DFT results

When SrNiAgZn2 in Cmcm is calculated with PBEsol, the density of electronic states g(E) within roughly 0.2 eV on either side of the Fermi level is 0.522 states/eV per atom, the Hill shear modulus is 20.13 GPa, the Young's modulus E in the Hill approximation is 55.06 GPa, the polycrystalline Poisson's ratio ν (Hill average) is 0.368, the longitudinal sound velocity v_l (polycrystalline) is 3.793 km/s and the transverse wave speed c_T in a polycrystalline solid is 1.736 km/s.
We ran r²SCAN+SOC on Ca2Pd3Cu in R-3m (on the lattice of Ca2Pd3Ag) and found that its density of electronic states g(E) within roughly 0.2 eV on either side of the Fermi level is 0.398 states/eV per atom.
When MoW3N4 in Amm2 is calculated with LDA, the density of electronic states g(E) within roughly 0.2 eV on either side of the Fermi level is 0.503 states/eV per atom.
When TaGeAs in I4mm is calculated with optB88-vdW, the density of electronic states g(E) within roughly 0.2 eV on either side of the Fermi level is 0.419 states/eV per atom and the Fermi-surface average of v_F is 7.173 10⁵ m/s.
We ran LDA on ScNbCr4 in F-43m and found that its density of electronic states g(E) within roughly 0.2 eV on either side of the Fermi level is 0.563 states/eV per atom.
We ran r²SCAN+SOC on LaCo2SiAs in I4mm and found that its density of electronic states g(E) within roughly 0.2 eV on either side of the Fermi level is 0.506 states/eV per atom, its maximum spin magnetic moment on a single atom is 0.905 Bohr magnetons and its magnitude of the largest atomic orbital magnetic moment is 0.034 Bohr magnetons.
When V6IrGa in Pm-3 is calculated with r²SCAN-L, the density of electronic states g(E) within roughly 0.2 eV on either side of the Fermi level is 0.957 states/eV per atom.
When TaNbMo2P4 in Pmm2 is calculated with LDA, the density of electronic states g(E) within roughly 0.2 eV on either side of the Fermi level is 0.407 states/eV per atom.